Calculated properties

YTi$_{2}$Co$_{2}$ (Fmmm) / HSE06 / calculated band gap: 0.00 eV
Sc$_{2}$YAl$_{2}$N$_{5}$ (R3m) / r2SCAN+D3(BJ) / calculated band gap: 0.54 eV
TaNiCu (P$\bar{6}$m2) / PBEsol / calculated band gap: 0.00 eV
Ag$_{4}$NiAu (P4/mmm), keeping the Rh$_{4}$NiAu lattice / r2SCAN / calculated band gap: 0.00 eV
TaPd$_{6}$Sb (P4/mmm) / r2SCAN / calculated band gap: 0.00 eV
Ga$_{3}$BP$_{4}$ (R3m) / HSE06 / calculated band gap: 1.57 eV
BaLaCuSe$_{4}$ (I4mm) / HSE06 / calculated band gap: 0.00 eV
rutile GeO$_{2}$, -0.75% (110) biaxial strain / OFR2 / calculated band gap: 1.84 eV [measured: unstrained GeO2 (rutile, P42/mnm): optical gap = 5.35 eV (direct-allowed transition)]
ordered Hg$_{0.4}$Zn$_{0.6}$S$_{0.4}$Te$_{0.6}$ (Imm2), under uniaxial strain of +1% in the [100] direction / HSE06 / calculated band gap: 0.76 eV
Sn$_{3}$Si$_{6}$C (Imm2) / HSE06 / calculated band gap: 0.00 eV
Zr2CoIr3In2 (C222), +3% biaxial strain in the (010) plane / rev-vdW-DF2 / calculated band gap: 0.00 eV
MgTi$_{2}$C (R3m) / r2SCAN-L / calculated band gap: 0.00 eV